First-principles data

| compound | symmetry | functional | result |
|---|---|---|---|
| GaInLa | P3m1 | PET-MAD-S 1.6 (machine-learned potential) | c44 40.18 GPa; Voigt-Reuss-Hill Poisson ratio ν_VRH 0.277; polycrystalline longitudinal sound velocity 4.040 km/s; speed of sound (shear waves, polycrystal) 2.245 km/s; θ_D from the mean sound velocity 250.8 K |
| GeH6Na2O6 | R-3 | PBEsol | c44 28.29 GPa |
| CuGa3P2S2 | P-4m2 | PET-OMat-S (machine-learned potential) | c44 53.57 GPa; Voigt-Reuss-Hill Poisson ratio ν_VRH 0.265; polycrystalline longitudinal sound velocity 5.592 km/s; speed of sound (shear waves, polycrystal) 3.164 km/s; θ_D from the mean sound velocity 385.9 K |
| Nb2Ru | I4/mmm | PET-MAD-S 1.6 (machine-learned potential) | c44 80.57 GPa; Voigt-Reuss-Hill Poisson ratio ν_VRH 0.321; polycrystalline longitudinal sound velocity 5.363 km/s; speed of sound (shear waves, polycrystal) 2.753 km/s; θ_D from the mean sound velocity 359.6 K |